Calculated properties

## CoTeO4 (P21/c), (11-2) surface
DFT (r2SCAN) results
remark: may be polar
surface formation energy: 0.96 J m⁻²

## SnSb2Te4 (R-3m, rhombohedral)
r2SCAN+rVV10 results
mass density: 6.33 g/cm^3
formation energy with respect to competing phases: 0 meV atom⁻¹
cohesion energy: 2.87 eV per atom
expt.: density = 6.493 g/cm³ (trigonal, calculated from lattice parameters)

## Mg2Ga (P-62c)
DFT (r2SCAN) results
mass density: 3.33 g/cm^3
formation energy with respect to competing phases: -3 meV atom⁻¹
cohesion energy: 2.24 eV per atom
DOS at the Fermi level: 0.29 per eV per atom
expt.: density = 3.25 g/cm³ (single crystal, X-ray density)

## CoRu7 (P-6m2), (10-11) surface
DFT (r2SCAN) results
surface formation energy: 3.13 J m⁻²

## RbCdGeAs2 (P-1, triclinic)
r2SCAN+rVV10 results
bulk elastic modulus: 29 GPa

## ErFeF6 (Fm-3m, cubic)
PET-OMat corrected by r2SCAN, by classical dynamics results
mean CLTE (300 to 800 K): -1.2 ×10⁻⁶ K⁻¹

## Er2Ni2Al (Immm, orthorhombic)
DFT (r2SCAN) results
mass density: 8.84 g/cm^3
formation energy with respect to competing phases: -10 meV atom⁻¹
DOS at the Fermi level: 0.55 per eV per atom

## Ca3RuO6 (P21/c, monoclinic)
DFT (r2SCAN) results
calculated E_gap: 0.00 eV